DFT results

With rigid-ion Morse (force field), we obtain for ordered Sn0.5Si0.5O2 [P312, no. 149] (biaxially strained by +3% in the (0001) plane, cell otherwise fixed) a strain energy E_s of 16.31 meV atom⁻¹ and a mean in-plane stress σ_∥ (positive = tensile) of 3.988 GPa.

Calculations on C9H9NO2 [P-1, no. 2] with r²SCAN+D3(BJ)-ATM yield a calculated E_gap of 3.16 eV.

Calculations on C9H7P3 [P-1] with PBEsol+D3(BJ) yield a calculated smallest direct gap of 1.326 eV.

With PBEsol, we obtain for BaSrGeS4 [P21/m, no. 11] (uniaxially strained by -2.4% along [100]) a calculated smallest direct gap of 2.357 eV.